Simulation summary

We ran GFN1-xTB (tight binding) on monoclinic CuBr2 (copper dibromide) [C2/m] (-0.8% equibiaxial strain in (001)) (remark: doubtful: it relaxed to a cell whose proportions differ from the given one's by over 8%) and found that its density of states within about 0.2 eV of the Fermi level is 1.089 states/eV per atom, its mean Fermi velocity is 1.828 10⁵ m/s, its energy relative to the unstrained cell is 0.834 meV/atom and its mean in-plane stress, positive in tension is -0.607 GPa.
We ran DFT (r2SCAN) on hcp Ru [P63/mmc] and found that its density of states within about 0.2 eV of the Fermi level is 0.756 states/eV per atom.
When monoclinic Ag-Cu-Ni-Sn compound AgCu4NiSn2 [Pm] (+1.6% equibiaxial strain in (010)) is calculated with DFT-PBEsol, the density of states within about 0.2 eV of the Fermi level is 0.344 states/eV per atom, the energy relative to the unstrained cell is 3.151 meV/atom and the mean in-plane stress, positive in tension is 2.378 GPa.
We ran WC on rhombohedral TiCrCN [R3m] (+1% equibiaxial strain in (0001)) (remark: not the ground state) and found that its density of states within about 0.2 eV of the Fermi level is 0.692 states/eV per atom, its mean Fermi velocity is 2.626 10⁵ m/s, its spin polarisation near the Fermi level is 42.76 % and its largest spin moment on one atom is 1.696 μB.
We ran DFT-PBEsol on a 2D sheet of NbSeTe and found that its density of states within about 0.2 eV of the Fermi level is 0.959 states/eV per atom.
We ran WC on tetragonal Sr2TiMnO6 (strontium titanium manganese oxide) [P4/mmm] (constrained to the Ca2TiMnO6 lattice) (remark: doubtful) and found that its density of states within about 0.2 eV of the Fermi level is 0.075 states/eV per atom and its spin polarisation near the Fermi level is 98.46 %.
We ran DFT-PBE on orthorhombic C3Si5 [Amm2] and found that its density of states within about 0.2 eV of the Fermi level is 0.242 states/eV per atom.
When L12 Co3Ta (pressure: 1.5 GPa) is calculated with DFT-PBEsol, the density of states within about 0.2 eV of the Fermi level is 0.980 states/eV per atom, the mean Fermi velocity is 2.542 10⁵ m/s, the Drude plasma energy (mean over directions) is 4.467 eV and the resistivity times mean free path, ρλ (mean over directions) is 9.269 10⁻¹⁶ Ω m².